First-principles data

Al4Pd2LaSi in P4/nmm | WC | density of states within about 0.4 eV of the Fermi level: 0.360 states/eV per atom
ordered Hf0.75Zr0.25Ru in Pmmm, neutral vacant Ru site (Va_Ru) (next to 6 Hf and 2 Zr), 32 atoms/cell | HSE06 | density of states within about 0.4 eV of the Fermi level: 0.213 states/eV per atom
IrWNb6 in Amm2, Sn on the Nb site (Sn_Nb) (site 2 of 4), x_Sn = 16.7% | r2SCAN | density of states within about 0.4 eV of the Fermi level: 0.709 states/eV per atom
γ2-Al8Mn5, Ir on the Al site (Ir_Al) (next to 9 Al and 3 Mn), 1-in-16 replacement | HSE06 | density of states within about 0.4 eV of the Fermi level: 0.351 states/eV per atom | spin polarisation near the Fermi level: -21.82 % | net spin moment of the cell: 35.37 μB | largest spin moment on one atom: 4.049 μB
Y5Ni2Sn in Fmmm | HISS | density of states within about 0.4 eV of the Fermi level: 0.771 states/eV per atom
NiCu6 in P-1 | HSE06 | density of states within about 0.4 eV of the Fermi level: 0.284 states/eV per atom
WTaS3Se, 2D form | r2SCAN+SOC | density of states within about 0.4 eV of the Fermi level: 0.372 states/eV per atom
AlSc4N3 in P63/mmc, Si on the Al site (Si_Al), x_Si = 16.7% | PBEsol | density of states within about 0.4 eV of the Fermi level: 0.264 states/eV per atom
Ru2O5 in C2/c, Cl substituting for O (site 3 of 3), 1 in 20 | PBEsol | density of states within about 0.4 eV of the Fermi level: 0.645 states/eV per atom
Sc9Mg3O2 in P-3m1, Zn on the Mg site (Zn_Mg) (site 1 of 2), 1-in-6 replacement | BEEF-vdW | density of states within about 0.4 eV of the Fermi level: 0.977 states/eV per atom
GeSi8C in R3m, P on the Si site (P_Si) (site 1 of 8), 1-in-32 replacement | TPSS | density of states within about 0.4 eV of the Fermi level: 0.080 states/eV per atom
Ga2AlCuNiIr in I4mm | v2-sregTM | density of states within about 0.4 eV of the Fermi level: 0.294 states/eV per atom